Q: What does r²SCAN give for NiMg11Y (No. 12)?
A: The PDOS(EF) of yttrium 4d orbitals per eV per atom of Y is 1.88 and the PDOS(EF) of nickel 3d orbitals per eV per atom of Ni is 0.67.

Task: estimate the r²SCAN result for NiCuIn4 (I4/mcm).
Answer: PDOS(EF) of nickel 3d orbitals per eV per atom of Ni 0.42, PDOS(EF) of copper 3d orbitals per eV per atom of Cu 0.085, PDOS(EF) of indium 5s orbitals per eV per atom of In 0.091 and PDOS(EF) of indium 5p orbitals per eV per atom of In 0.29

Task: estimate the r²SCAN result for Zn10Ag2La (No. 69).
Answer: PDOS(EF) of lanthanum 5d orbitals per eV per atom of La 1.14, PDOS(EF) of lanthanum 4f orbitals per eV per atom of La 0.085, PDOS(EF) of silver 4d orbitals per eV per atom of Ag 0.059 and PDOS(EF) of zinc 3d orbitals per eV per atom of Zn 0.007

Q: What does r²SCAN give for Ag5TeS6 (No. 12)?
A: The PDOS(EF) of silver 4d orbitals per eV per atom of Ag is 0.32, the PDOS(EF) of tellurium 5s orbitals per eV per atom of Te is 0.22, the PDOS(EF) of tellurium 5p orbitals per eV per atom of Te is 0.10 and the PDOS(EF) of sulfur 3p orbitals per eV per atom of S is 0.77.

Task: estimate the r²SCAN+rVV10 result for CuAuTe (C2/m).
Answer: PDOS(EF) of copper 3d orbitals per eV per atom of Cu 0.072, PDOS(EF) of gold 5d orbitals per eV per atom of Au 0.055, PDOS(EF) of tellurium 5s orbitals per eV per atom of Te 0.009 and PDOS(EF) of tellurium 5p orbitals per eV per atom of Te 0.32

Q: What does r²SCAN give for YRh2Ga2 (P4/nmm)?
A: The PDOS(EF) of yttrium 4d orbitals per eV per atom of Y is 0.59, the PDOS(EF) of rhodium 4d orbitals per eV per atom of Rh is 0.36, the PDOS(EF) of gallium 4s orbitals per eV per atom of Ga is 0.044 and the PDOS(EF) of gallium 4p orbitals per eV per atom of Ga is 0.38.

Task: estimate the r²SCAN result for C15 Rh2Sm.
Answer: PDOS(EF) of samarium 5d orbitals per eV per atom of Sm 0.29 and PDOS(EF) of rhodium 4d orbitals per eV per atom of Rh 0.45

Task: estimate the r²SCAN result for Mg2Au3Zn2 (Cmmm).
Answer: PDOS(EF) of gold 5d orbitals per eV per atom of Au 0.047 and PDOS(EF) of zinc 3d orbitals per eV per atom of Zn 0.004